DFT results

## ZrPtSSe3 [Pm], sheet, 2 layers
rVV10 results
remark: doubtful
ionization energy: 5.4 eV